First-principles data

According to HSE06, a vacancy of O next to a vacancy of O in HfO2 (space group Pca21) (charge -1, spin 1/2, on the O site with 4 Hf at a mean 2.18 Å and the O site with 4 Hf at a mean 2.18 Å, about C1 symmetry, nucleus: Hf with 6 O at 2.09 to 2.33 Å, 3.39 Å from the atom with the most spin) (remark: this charge is never the stable one; the electron may be partly the host's own) has a Voronoi atomic spin population ρ of 0.085 electrons, a p contribution to the site's PAW-sphere spin magnetisation of 0.001 electrons and a d contribution to the site's PAW-sphere spin magnetisation of 0.059 electrons.
At the r²SCAN level, an O atom (bonded to 1 Ga and 2 Zn; 2.84 Å from the defect) at an O vacancy holding one H (charge -1; as H on metal; the missing O was bonded to 2 Ga and 1 Zn; nearest metals Ga at 2.0 Å, Ga at 2.2 Å, In at 2.6 Å, Zn at 2.6 Å and Ga at 3.3 Å) in amorphous InGaZnO4 of low density (5.24 g/cm³) (remark: not checked against measurements; a learned potential made the glass; it may ionize in a larger cell; metals trap two of the electrons, and in HSE06 such forms are almost never as stable as charge +1; without the cell's charged background, about 0.2 eV higher per unit of positive charge; with the core hole its sign may differ) shows an initial-state O 1s core-level shift (CLS) from the mean O binding energy in the defect-free film of -0.17 eV and an initial-state chemical shift of the O 1s XPS binding energy from the same atom's defect-free value of -0.08 eV.
According to PBEsol, palladium at the coincidence-lattice interface of copper (111) with the (0001) face of β-phase Si3N4 (areal solute density 1/0.50 nm⁻², commensurate 9:1 surface cells, θ = 0°, ε(Si3N4) = -0.3%, -0.3%) (remark: not checked against measurements; an idealized interface, with no sites tried inside the Si3N4) has a segregation energy at the most stable site, relative to a substitutional site in bulk Cu (negative = favorable segregation) of -0.11 eV.
According to RPBE//r2SCAN+rVV10, the reaction Si* + F* + CH3OH(g) → Si(OCH3)* + HF(g) at a top Si atom (originally bonded to 3 O and 1 F) on α-cristobalite SiO2(101) with an F coverage of 4.9 nm⁻² (cell area 1.63 nm²) (remark: not checked against measurements) has a reaction energy of ligand uptake of 0.43 eV.
According to HSE06, TiPdGe (space group Pnma, no. 62) (crystal structure from r2SCAN, cell edges b, a, c in order of increasing length) (remark: its Fermi surface is small, so slight doping could change this greatly; this method found a gap on its coarse mesh, which may be false) has an average Fermi velocity of 2.85 ×10⁵ m/s.
According to detailed balance with unit sticking on rev-vdW-DF2, AlBrCl2 adsorbed on Al-terminated γ-TiAl(110) (remark: this method missed its lab check on binding energies) has a desorption rate constant at 200 °C, log10(k/s⁻¹) of -3.9, a desorption rate constant at 300 °C, log10(k/s⁻¹) of -0.3 and a desorption rate constant at 400 °C, log10(k/s⁻¹) of 2.2.
At the RPBE + transition-state theory with a kT/h prefactor level, a regular Al–O linkage near the interface of an amorphous Al2O3 film on a bixbyite In2O3(001) surface (2.8 Å into the amorphous Al2O3 from interface 1, total charge 0, reaction: Al-O + H2 → Al-H + H-O) (remark: one path at one site in one model; the bonds that change differ from those named; not checked against measurements) shows a log10(k_forward [s⁻¹]), ZPE included, at 125 °C of 3.7, a log10(k_forward [s⁻¹]), ZPE included, at 400 °C of 7.7, a log10 of the reverse-reaction rate per second with zero-point vibrational energy correction, 125 °C of 8.5 and a log10 of the reverse-reaction rate per second with zero-point vibrational energy correction, 400 °C of 10.5.
At the transition-state theory on HSE06-D3(BJ)//r2SCAN+rVV10 level, the reaction Si-H* + MoO2Br2 → Si-(MoO2Br2·H)* on Si(100) (2×1) reconstructed surface with every dimer atom capped by one H (1.18 nm² surface unit cell, gas-phase pressure of 10 Pa) (remark: r2SCAN+rVV10 missed its lab check on sticking probabilities; with estimated vibrations) shows a log10(k/s⁻¹) from the adsorbed state at 250 °C of 4.2.
At the PBEsol on r2SCAN geometries level, Co diffusion by exchange with a vacancy in osmium (Os) (space group P63/mmc, no. 194) (occupying the Os lattice site, associated with a missing Os atom) (remark: not checked against measurements) shows an activation energy for migration within the (001) plane of 2.87 eV, an upper bound on the 3D migration barrier of 2.99 eV, an energy of the highest solute–vacancy exchange transition state above the lowest-energy solute–vacancy pair of 2.21 eV and a solute–vacancy binding energy (positive = attractive) of 0.14 eV.
According to r²SCAN, a pair of oxygen atoms substituting for iridium in off-center positions in iridium (Ir) (space group Fm-3m, no. 225) (supercell, N_sites = 108) (remark: the two sharing one site, which wasn't tried, may be lower) has a pair separation r(O–O) for the most stable structure identified of 2.29 Å.
At the scalar-relativistic CCSD(T) level, the xenon–mercury neutral-atom pair in isolation (lowest-lying state found, central collision (b = 0), energy in the centre-of-mass frame) (remark: not checked against measurements) shows a closest-approach distance at 1 eV of 2.744 Å, a closest-approach distance at 3 eV of 2.365 Å, a closest-approach distance at 10 eV of 1.964 Å, a closest-approach distance at 30 eV of 1.635 Å, a closest-approach distance at 100 eV of 1.313 Å and a closest-approach distance at 300 eV of 1.052 Å.
According to B3LYP-D4/C-PCM, the first transition state in the aqueous cleavage of the Si-N bond of Si(OH)3-NH2 (a cluster model of silicon nitride) by water (6 further explicit waters, in pure water, associative path; at this point: Si-O forms) has a distance between the central Si and the leaving N of 1.913 Å, a magnitude of the imaginary wavenumber of 144 cm⁻¹, a length of the forming Si–O bond of 2.259 Å and an angle θ between the incipient bond and the bond to the leaving group (LG) of 171 degrees.
At the r2SCAN on r2SCAN+rVV10 geometries level, a surface Co atom (bonded to 9 Co, and to Cl of the adsorbate; 0.1 Å above the adsorbate-free surface's top heavy atom; one of 3 alike) beside reacted HCl (split into Cl (on Co) and H (on Co)) on uncovered (0001) face of cobalt (adsorbed at a surface density of 1.19 × 10¹⁴ per cm²) (remark: other products may be lower) shows an atoms-in-molecules (AIM) charge on Co in the ground state of 0.12 e, a Bader atomic charge q(Co) in the core-hole final state, hole charge counted of 0.00 e, a site-resolved Co spin moment in the electronic ground state of 1.84 Bohr magnetons and a Co local magnetic moment (spin part, with core hole) of 0.52 Bohr magnetons.
At the PBEsol ΔSCF on r2SCAN+rVV10 geometries level, a surface Ge atom (bonded to 3 Ge, and to F of the adsorbate; 0.4 Å below the adsorbate-free surface's top heavy atom; one of 3 alike) beside reacted ClF3 (split into Cl (on Ge) and 3 × F (on Ge)) on p(2×2) asymmetric-dimer reconstruction of clean Ge(100) (adsorbed at a surface density of 0.78 × 10¹⁴ per cm²) (remark: a 3p hole stands in for the 3d one; other products may be lower) shows an E_B(Ge 3d5/2) (adsorbate-free surface E_vac = 0, calibrated to one experimental line) of 34.43 eV and a Ge 3d5/2 binding energy shift relative to the substrate peak of 0.61 eV.
At the r²SCAN level, a freestanding 0.63-nm-diameter nanowire oriented along the [111] direction of titanium(III) nitride (TiN) (space group Fm-3m, no. 225) (wire stoichiometry Ti12N12, 24 atoms in the 1D unit cell) shows a broken-bond fraction of the ideal bulk-truncated structure (bulk bonds ≤ 2.54 Å) of 33 % and a ratio of undercoordinated to total atoms N_uc/N_tot for the ideal bulk truncation of 75 %.
At the HSE06 level, the Rh_Ga defect in wurtzite gallium mononitride (space group P63mc, no. 186) (lowest formation energy configuration for each q) (remark: not checked against measurements) shows an ε(0/-1) − E_VBM at ΔV/V = -1.5% (hydrostatic) of 2.111 eV, an ε(0/-1) − E_VBM at ΔV/V = +1.5% (hydrostatic) of 2.024 eV, a CTL (0/-1) referenced to the valence band edge, -2% in-plane biaxial strain on (001) of 1.926 eV, a CTL (0/-1) referenced to the valence band edge, +2% in-plane biaxial strain on (001) of 2.049 eV, a defect level E(0/-1) − E_v in the most stable orientation, uniaxially stressed along [100] to -1% strain of 2.011 eV and a defect level E(0/-1) − E_v in the most stable orientation, uniaxially stressed along [100] to +1% strain of 2.056 eV.